Simulation summary

Q: What does transition-state theory on HSE06-D3(BJ)//r2SCAN+rVV10 with a ωB97M-V cluster correction give for the reaction S-H* + WF6 → S-WF5* + HF (first ligand exchange) on Ge(100)-(2×1):SH,H with one SH and one H per dimer and the SH groups aligned along one side of the row (surface supercell of 1.28 nm²) (remark: r2SCAN+rVV10 missed its lab check on barriers)?
A: The log k (base 10, s⁻¹) referenced to the adsorbed state, T = 300 °C is 1.3 and the log k (base 10, s⁻¹) referenced to the adsorbed state, T = 400 °C is 2.6.

Task: estimate the transition-state theory on r2SCAN+rVV10 result for the reaction N-H* + Ge(OEt)4 → N-Ge(OEt)3* + EtOH (first ligand exchange) on β-Si3N4(0001) functionalized with 6.0 NH2 and 6.0 NH per square nanometer (simulation cell of area 1.50 nm²) (remark: this method missed its lab check on barriers).
Answer: decadic logarithm of the unimolecular rate constant (s⁻¹) for reaction of the adsorbed complex at 100 °C 6.4, decadic logarithm of the unimolecular rate constant (s⁻¹) for reaction of the adsorbed complex at 200 °C 7.8, decadic logarithm of the unimolecular rate constant (s⁻¹) for reaction of the adsorbed complex at 300 °C 8.7 and decadic logarithm of the unimolecular rate constant (s⁻¹) for reaction of the adsorbed complex at 400 °C 9.3

Q: What does transition-state theory on RPBE//r2SCAN+rVV10 give for the reaction (O)2ZrCl2* + H2O → (O)2ZrCl(OH)* + HCl (co-reactant's ligand exchange; following O-H* + ZrCl4 → O-ZrCl3* + HCl and then O-H* + O-ZrCl3* → (O)2ZrCl2* + HCl; the grafted Zr is bonded to two O and one OH of the surface) on non-crystalline SiO2 bearing 4.1 surface OH groups per nm² (simulation cell of area 1.45 nm²) (remark: r2SCAN+rVV10 missed its lab check on barriers; one patch of a glass that a learned potential made; the products lie above the transition state)?
A: The decadic logarithm of the unimolecular rate constant (s⁻¹) for reaction of the adsorbed complex at 400 °C is 4.3.

Task: estimate the transition-state theory on HSE06-D3(BJ)//r2SCAN+rVV10 with a CCSD(T) cluster correction result for the etch step (*Si)SiCl3 + Br(g) → *Si• + SiBrCl3(g) (Br• breaking the last Si-Si back bond; once the site has reacted with 2 Cl2) on silicon (100)-(2×1) with a single chlorine on each dimer atom (cell area 1.18 nm²) (remark: this method missed its lab check on barriers; a lower path may exist; includes the strain of a crowded layer; semilocal DFT tends to lower or remove radicals' barriers).
Answer: common logarithm of the elementary-step rate constant in s⁻¹ at 25 °C, referenced to the adsorbed state -1.5 and common logarithm of the elementary-step rate constant in s⁻¹ at 250 °C, referenced to the adsorbed state 4.6